Simulation summary

Mg$_{6}$BaSi$_{2}$ (C2/m, monoclinic) | DFT-r2SCAN | shear modulus 31 GPa | Young's modulus 74 GPa
Rb24Pb7BiF48 (P1) | DFT-r2SCAN | shear modulus 9 GPa | Young's modulus 24 GPa
Tl$_{2}$SbAsO$_{6}$ (R3, rhombohedral) | r²SCAN+rVV10 | shear modulus 29 GPa | Young's modulus 71 GPa
TaYN$_{2}$ (Pnma, orthorhombic) | DFT-PBEsol | shear modulus 148 GPa | Young's modulus 368 GPa
PbLa5Te4 (I4/m) | r²SCAN+rVV10 | shear modulus 29 GPa | Young's modulus 75 GPa
PdVTi$_{2}$ (P4$_{2}$/mmc, tetragonal) | DFT-r2SCAN | shear modulus 57 GPa | Young's modulus 151 GPa
Fe14ZnGe (Cmmm) | DFT-r2SCAN | shear modulus 62 GPa | Young's modulus 166 GPa
PtSrGe$_{3}$ (I4mm, tetragonal) | DFT-r2SCAN | shear modulus 39 GPa | Young's modulus 102 GPa
Sr3Si2 (P43212) | DFT-r2SCAN | shear modulus 23 GPa | Young's modulus 57 GPa
Ti$_{8}$C$_{4}$O$_{3}$ (C2/m, monoclinic) | DFT-r2SCAN | shear modulus 144 GPa | Young's modulus 355 GPa
antiperovskite NNd₃Sn | DFT-r2SCAN | shear modulus 54 GPa | Young's modulus 133 GPa
Mo$_{6}$SmS$_{8}$ (R$\bar{3}$, rhombohedral) | DFT-r2SCAN | shear modulus 49 GPa | Young's modulus 125 GPa
CrRbF$_{6}$ (R$\bar{3}$, rhombohedral) | r²SCAN+U | shear modulus 9 GPa | Young's modulus 24 GPa
rock-salt BaPo | DFT-r2SCAN | shear modulus 16 GPa | Young's modulus 41 GPa
Cu13Ge2 (P-1) | DFT-r2SCAN | shear modulus 46 GPa | Young's modulus 124 GPa
EuSi (Cmcm, orthorhombic) | DFT-r2SCAN | shear modulus 38 GPa | Young's modulus 92 GPa
Hg$_{5}$PdCa (P4/mmm, tetragonal) | DFT-r2SCAN | shear modulus 15 GPa | Young's modulus 41 GPa
LiFeP (P4/nmm) | DFT-r2SCAN | shear modulus 44 GPa | Young's modulus 103 GPa
wurtzite TlAs | r²SCAN+rVV10 | shear modulus 21 GPa | Young's modulus 55 GPa
Mg$_{2}$Sr$_{2}$P$_{3}$ (C2/m, monoclinic) | r²SCAN+rVV10 | shear modulus 40 GPa | Young's modulus 98 GPa
SnHfCu$_{2}$ (P6$_{3}$/mmc, hexagonal) | DFT-r2SCAN | shear modulus 52 GPa | Young's modulus 139 GPa
ε-InNi | DFT-r2SCAN | shear modulus 59 GPa | Young's modulus 151 GPa
RhLaSb (Pnma, orthorhombic) | DFT-r2SCAN | shear modulus 38 GPa | Young's modulus 101 GPa
BaAu2In2 (Pnma) | DFT-r2SCAN | shear modulus 19 GPa | Young's modulus 50 GPa
Hf$_{4}$Ca$_{3}$SrO$_{12}$ (Pm, monoclinic) | DFT-r2SCAN | shear modulus 99 GPa | Young's modulus 249 GPa
Y5Zr3N8 (R-3m) | DFT (LDA) | shear modulus 158 GPa | Young's modulus 383 GPa
Pb2CdO2Cl2 (C2/m) | r²SCAN+rVV10 | shear modulus 16 GPa | Young's modulus 42 GPa
Ba5Mg4Au4 (I4/m) | DFT-r2SCAN | shear modulus 11 GPa | Young's modulus 29 GPa
Pb$_{4}$Na$_{15}$ (I$\bar{4}$3d, cubic) | DFT-r2SCAN | shear modulus 8 GPa | Young's modulus 21 GPa
Nb$_{5}$TiC$_{6}$ (C2/m, monoclinic) | DFT-PBEsol | shear modulus 216 GPa | Young's modulus 526 GPa
Zr5O2 (C2/c) | DFT-PBEsol | shear modulus 78 GPa | Young's modulus 199 GPa
SiTeS (P2$_{1}$/c, monoclinic) | DFT-r2SCAN | shear modulus 5 GPa | Young's modulus 12 GPa